First-principles data

Pt3In (C2/m), neutral point defect V_Pt (site 3 of 3), 32-atom cell, Pt-rich growth conditions; r²SCAN; defect formation enthalpy ΔH_f 0.7 eV
fluorite-type uranium dinitride, point defect As_N, 1 of 32 replaced; GGA-PBEsol; calculated widest gap in the density of states around E_F 0.442 eV; calculated energy of the lowest unoccupied state relative to the highest occupied state 0.442 eV
Mg2ZnGa9 (P4/mmm), Sn substituting for Ga (site 3 of 4), 1 in 18; GGA-PBEsol; near-Fermi-level density of states (DOS, window half-width ≈ 0.4 eV) 0.358 states/eV per atom
SrTe3 (P-421m), (100) surface, 11.6 Å film; GGA-PBEsol; valence band maximum below the vacuum level 5.1 eV
Hf2SnS5Se (P3m1), point defect Te_Se, 1 of 4 replaced; r2SCAN+D3(BJ); a-axis length 3.662 angstrom; c-axis length 17.97 angstrom; ⟨d_NN⟩ (dopant site, 3-fold coordination) 2.859 angstrom; volume change per atom 1.236 %
Ge2Si13C (Cm), P substituting for Si (site 13 of 13), 1 in 39; HSE; calculated widest gap in the density of states around E_F 0.422 eV; calculated energy of the lowest unoccupied state relative to the highest occupied state 0.000 eV
Zr4AlAs(101) surface (P4/mcc), 6.3 Å thick layer; HISS; calculated band gap E_g 0.0 eV
YScPd (P31m), In substituting for Sc, 1 in 9; r2SCAN+SOC (remark: doubtful: it includes the strain energy of another functional's geometry); substitution energy -0.9 eV